Simulation summary

Compound	Space group	Method	Result
GaVSe3	P21/m	hybrid DFT (HSE06)	calculated bandgap in the monolayer limit 1.51 eV
Hg$_2$ZnF$_8$	P$\bar{1}$, No. 2	hybrid DFT (HSE06)	calculated bandgap in the monolayer limit 1.99 eV
Ti$_2$IrSe$_6$	C2/m, No. 12	r²SCAN+rVV10	calculated bandgap in the monolayer limit 0.00 eV
monoclinic MnCaCl₄	P2/m	hybrid DFT (HSE06)	calculated bandgap in the monolayer limit 5.21 eV
Fe(OH)Cl	P2$_1$/c, No. 14	hybrid DFT (HSE06)	calculated bandgap in the monolayer limit 3.96 eV
NiSCl	Pmmn, No. 59	r²SCAN+rVV10	calculated bandgap in the monolayer limit 0.00 eV
MgAsSe3	R-3	hybrid DFT (HSE06)	calculated bandgap in the monolayer limit 2.41 eV
InAlS$_3$	Cmc2$_1$, No. 36	hybrid DFT (HSE06)	calculated bandgap in the monolayer limit 3.28 eV
ZrNBr (zirconium nitride bromide)	Pmmn, No. 59	hybrid DFT (HSE06)	calculated bandgap in the monolayer limit 2.91 eV
Tl$_2$MnI$_2$Br$_2$	C2/m, No. 12	hybrid DFT (HSE06)	calculated bandgap in the monolayer limit 3.70 eV
C6H4CuN6O4	C2/m	r²SCAN+rVV10	calculated bandgap in the monolayer limit 1.82 eV; calculated E$_g$,dir (monolayer) 1.82 eV
YZnPS	R$\bar{3}$m, No. 166	hybrid DFT (HSE06)	calculated bandgap in the monolayer limit 1.88 eV
LaHCl$_2$	R3m, No. 160	r²SCAN+rVV10	calculated bandgap in the monolayer limit 4.73 eV; calculated E$_g$,dir (monolayer) 4.90 eV
trigonal UP₂O₆F₂	P3̄m1	hybrid DFT (HSE06)	calculated bandgap in the monolayer limit 3.37 eV
C8H4MnO4	P2/c	hybrid DFT (HSE06)	calculated bandgap in the monolayer limit 3.46 eV
C$_7$H$_8$MnN$_4$O$_3$	P$\bar{1}$, No. 2	hybrid DFT (HSE06)	calculated bandgap in the monolayer limit 3.41 eV
NbTcS$_4$	Pm, No. 6	hybrid DFT (HSE06)	calculated bandgap in the monolayer limit 1.43 eV
LiWCl6	P1	hybrid DFT (HSE06)	calculated bandgap in the monolayer limit 1.37 eV
GeO (germanium monoxide)	Imm2, No. 44	r²SCAN+rVV10	calculated bandgap in the monolayer limit 3.22 eV; calculated E$_g$,dir (monolayer) 3.34 eV
C$_3$H$_6$NNaO$_4$	P2$_1$/c, No. 14	hybrid DFT (HSE06)	calculated bandgap in the monolayer limit 5.01 eV
C$_{16}$H$_{22}$Fe$_3$N$_2$O$_{20}$P$_4$	P$\bar{1}$, No. 2	hybrid DFT (HSE06)	calculated bandgap in the monolayer limit 1.52 eV
Mn$_2$Ga$_2$S$_5$	P$\bar{3}$m1, No. 164	hybrid DFT (HSE06)	calculated bandgap in the monolayer limit 1.66 eV
AgV2F12	P-1	hybrid DFT (HSE06)	calculated bandgap in the monolayer limit 3.03 eV
GeSeS	P21/c	hybrid DFT (HSE06)	calculated bandgap in the monolayer limit 3.24 eV